Formula; Space group; Case; Functional; Result; observed
LiV₂F₇; Immm, orthorhombic; -; r²SCAN+rVV10; average volume per atom 10 Å³/atom; -
Na₂CdSe₂; P3̄m1, trigonal; -; r2SCAN; high-frequency dielectric constant ε_∞ (r2SCAN) 5.33; -
NaFe4Sb12; Im-3; -; PBE; heat of formation -0.1 eV atom⁻¹; -
Si₂BrF₇; Cm, monoclinic; -; rev-vdW-DF2; average volume per atom 19 Å³/atom; -
K₃Ba₂CaBi₃; Imm2, orthorhombic; -; PBE; "mass per unit volume 4.16 g/cm^3; energy relative to competing phases 57 meV/atom; cohesive energy per atom 2.41 eV atom⁻¹"; -
CeNi2Al5; Immm; -; r2SCAN; heat of formation -0.6 eV atom⁻¹; -
LiBaInP₂; C2/c, monoclinic; -; PBE; heat of formation -0.8 eV atom⁻¹; -
Bi₂CoMnO₆; P2₁/c, monoclinic; -; r²SCAN+U; net spin moment 0.6 μB/atom; -
YNi; Pm3̄m, cubic; -; r2SCAN; "modulus of elasticity in shear 39 GPa; modulus of elasticity in tension 101 GPa"; -
BaAg₂; P6/mmm, hexagonal; -; r2SCAN; bulk modulus K 37 GPa; -
cesium strontium bromide; Pnma, orthorhombic; compare: mixture; LDA against the same mixture; ΔE_LDA vs. competing-phase mixture 31 meV/atom; -
FeZrF₆; P1̄, triclinic; -; r²SCAN+U; "mass per unit volume 3.49 g/cm^3; energy relative to competing phases 20 meV/atom"; -
CsTlAu₂Br₆; I4̄m2, tetragonal; -; HSEsol; "computed lowest direct bandgap 1.01 eV; computed E_gap with SO coupling 0.96 eV; mass per unit volume 6.16 g/cm^3; energy relative to competing phases 22 meV/atom"; -
Na₃Mn₃BiP₂; C2/m, monoclinic; -; r²SCAN+rVV10; "mass per unit volume 4.46 g/cm^3; cohesive energy per atom 3.15 eV atom⁻¹"; -
BeH(BH₄); C2, monoclinic; -; HSE06; computed E_g 6.9 eV; -
As₂P₁₂Se₆; P1, triclinic; -; r²SCAN+D4; "mass per unit volume 3.22 g/cm^3; energy relative to competing phases 34 meV/atom"; -
TiNbIr₃Zn; P4/nmm, tetragonal; -; r2SCAN; net spin moment 0.0 μB/atom; -
Cs₂Ag₂MnTe₄; I4̄m2, tetragonal; -; r²SCAN+rVV10; heat of formation -0.7 eV atom⁻¹; -
Al4CO4; Cmc21; -; r2SCAN; bulk modulus K 148 GPa; -
NaMnF3; R3m; element: Mn; r²SCAN+U+V (U and V by linear response); highest r2SCAN+U+V on-site magnetic moment 4.09 μB; -
KNa₂Sb; Fm3̄m, cubic; -; HSE06; computed E_g 1.4 eV; band gap = 1.0 eV
LiPF6; R-3; -; r2SCAN; "mass per unit volume 2.96 g/cm^3; energy relative to competing phases -73 meV/atom; cohesive energy per atom 4.24 eV atom⁻¹"; density = 2.84 g/cm³
KTiF₄; P4/mmm, tetragonal; -; r²SCAN+U; heat of formation -3.5 eV atom⁻¹; -
KAlSiS₄; P4/nbm, tetragonal; -; r2SCAN; heat of formation -1.2 eV atom⁻¹; -
Ca₂AuBi; P4/mmm, tetragonal; -; PBE; "mass per unit volume 7.34 g/cm^3; energy relative to competing phases 58 meV/atom; cohesive energy per atom 3.13 eV atom⁻¹; total density of states (TDOS) at E_F 0.42 per eV per atom"; -
chromium antimony trisulfide; Pnma, orthorhombic; -; PBE; heat of formation -0.5 eV atom⁻¹; -
RbTiCl3; P63/mmc; -; r2SCAN; net spin moment 0.0 μB/atom; -
strontium monogermanide; Cmcm, orthorhombic; -; r2SCAN; average volume per atom 29 Å³/atom; -
NaNb₂Se₄; P3m1, trigonal; -; r²SCAN+rVV10; "mass per unit volume 5.69 g/cm^3; cohesive energy per atom 4.73 eV atom⁻¹; total density of states (TDOS) at E_F 0.49 per eV per atom"; -
Al(OH)F₂; I4₁/amd, tetragonal; -; r2SCAN; heat of formation -2.9 eV atom⁻¹; -
thallium magnesium trifluoride; Pm3̄m, cubic; -; G0W0@r²SCAN (with r²SCAN's spin-orbit coupling added); "computed G0W0+SOC direct band gap 6.89 eV; computed minimum direct gap minus fundamental gap from G0W0 with spin-orbit coupling 0.07 eV"; -
CaMnTc2O6; R3; -; r²SCAN+U; average volume per atom 11 Å³/atom; -